scalar-relativistic r2SCAN run on an isolated pair of neutral P and Cl atoms, lowest electronic state found, positive if the Cl end is positive finished: dipole moment at R = 1 Å = 2.41 D, dipole moment at R = 1.1 Å = 2.39 D, dipole moment at R = 1.2 Å = 2.34 D, dipole moment at R = 1.3 Å = 2.23 D, dipole moment at R = 1.4 Å = 2.05 D, dipole moment at R = 1.5 Å = 1.79 D
scalar-relativistic r2SCAN run on isolated neutral Mg–Al diatomic system, lowest-lying state found, taken as positive with the positive pole at Al finished: dipole moment at R = 0.8 Å = -0.55 D, dipole moment at R = 0.9 Å = -0.61 D, dipole moment at R = 1 Å = -0.67 D, dipole moment at R = 1.1 Å = -0.74 D, dipole moment at R = 1.2 Å = -0.81 D, dipole moment at R = 1.3 Å = -0.89 D
PBE0-D3(BJ) run on gaseous GeCl3(hfac), hfac: hexafluoroacetylacetonato finished: electric dipole moment = 0.76 D, energy of the highest-lying occupied molecular orbital = -8.78 eV, calculated E_LUMO − E_HOMO = 5.53 eV, zero-point vibrational energy = 188.1 kJ/mol, S°_298 = 591 J/(mol K), harmonic frequency of the strongest IR band = 1292 1/cm
scalar-relativistic r2SCAN run on isolated neutral Si–Y diatomic system, lowest-lying state found, taken as positive with the positive pole at Y finished: dipole moment at R = 1.8 Å = 2.50 D, dipole moment at R = 2 Å = 4.41 D, dipole moment at R = 2.2 Å = 5.59 D